First-principles data

Mg2HgZnS4 [P3m1], (11-20) surface, film thickness 9.9 Å by HSE06 -> conduction band minimum below the vacuum level 3.67 eV
BiInO3 [R3c], (11-20) surface, film thickness 8.8 Å by LDA -> conduction band minimum below the vacuum level 4.13 eV
CaYAgS3 [P2_1/m], (0 1 0) surface, film thickness 7.8 Å by HSE06 -> conduction band minimum below the vacuum level 3.02 eV
NaP, (001) film, about 10 Å thick, with K for the outermost Na by HSE06 -> conduction band minimum below the vacuum level 0.86 eV
monoclinic wolframite-type CuWO4, (0 1 0) surface, film thickness 11.0 Å by r2SCAN (remark: not the ground state) -> conduction band minimum below the vacuum level 7.31 eV
BaSe2S [P-42_1m], (1 0 0) surface, film thickness 14.1 Å by PBEsol+D3(BJ) -> conduction band minimum below the vacuum level 4.02 eV
YSeF [P6_3/mmc], (10-10) surface, film thickness 7.0 Å by r2SCAN+D3(BJ) -> conduction band minimum below the vacuum level 4.03 eV
As2SSe2 [R-3m], nanosheet, 3L by HSE06+D3 -> conduction band minimum below the vacuum level 4.38 eV
KSnH [P2_1/m], (0 1 0) surface, film thickness 11.4 Å by sX-LDA -> conduction band minimum below the vacuum level 2.77 eV
SrCu2Se2 [P-3m1], (11-20) surface, film thickness 4.1 Å by WC -> conduction band minimum below the vacuum level 2.67 eV
K4AgCl5 [I4], (1 0 0) surface, film thickness 4.8 Å by PBEsol+D3 -> conduction band minimum below the vacuum level 1.74 eV
Sc2InN3 [P4/nmm], (1 0 0) surface, film thickness 9.6 Å by HSE06 -> conduction band minimum below the vacuum level 3.19 eV